Calculated properties

Crystal  Space group  System  Functional  Remark  Result
AgAu₂AsTe₄  #121  -  r2SCAN  -  DOS within ~0.2 eV of EF 0.390 states/eV per atom
IrZn₇ intermetallic  #225  -  r2SCAN  -  DOS within ~0.2 eV of EF 0.403 states/eV per atom
ditantalum boride (Ta₂B)  #140  -  r²SCAN-L  -  DOS within ~0.2 eV of EF 0.459 states/eV per atom
MnCr₅ intermetallic  #65  using the MoCr₅ cell parameters  PBEsol  -  DOS within ~0.2 eV of EF 1.103 states/eV per atom
indium gallium phosphide (In₂GaP₃)  #71  using the In₂GaAs₃ cell parameters  r2SCAN  -  DOS within ~0.2 eV of EF 0.592 states/eV per atom
tetragonal dimolybdenum boride  -  +0.5% strain applied along the [001] axis  PBEsol  -  DOS within ~0.2 eV of EF 0.686 states/eV per atom; energy relative to the unstrained structure 0.327 meV/atom; σ (uniaxial, tension positive) 1.800 GPa
manganese nickel silicide (MnNiSi)  #194  under 6 GPa  LDA  -  DOS within ~0.2 eV of EF 0.815 states/eV per atom; spin polarization ratio near the Fermi energy -33.52 %; maximum local spin moment 1.617 μ_B; magnetocrystalline anisotropy K per atom (K > 0 for an easy axis) 0.034 meV/atom; MCA energy density (+ easy axis, − easy plane) 0.517 MJ/m³; orbital magnetic moment of the most magnetic element 0.022 μ_B
indium carbide (In₄C₃)  #166  -  PBEsol  -  DOS within ~0.2 eV of EF 0.051 states/eV per atom; shear modulus (VRH average) 55.87 GPa; VRH-averaged elastic modulus E 142.7 GPa; elastic stiffness coefficient c11 200.0 GPa; elastic stiffness coefficient c12 92.49 GPa; elastic stiffness coefficient c13 55.39 GPa
Pt₂In intermetallic  #194  biaxial ε∥ = +2%, (0001) plane  LDA (VWN)  -  DOS within ~0.2 eV of EF 0.393 states/eV per atom
Mn₃Pd₃Pt₂Ni₂ intermetallic  #99  -  PBEsol  doubtful  DOS within ~0.2 eV of EF 1.121 states/eV per atom
Ti₃WRu₃Co intermetallic  #99  -  PBEsol  -  DOS within ~0.2 eV of EF 0.610 states/eV per atom; spin polarization ratio near the Fermi energy -9.98 %; maximum local spin moment 1.269 μ_B; magnetocrystalline anisotropy K per atom (K > 0 for an easy axis) 0.051 meV/atom; MCA energy density (+ easy axis, − easy plane) 0.587 MJ/m³; orbital magnetic moment of the most magnetic element 0.081 μ_B
SiC  P-4m2  -  HSE06  -  DOS within ~0.2 eV of EF 0.174 states/eV per atom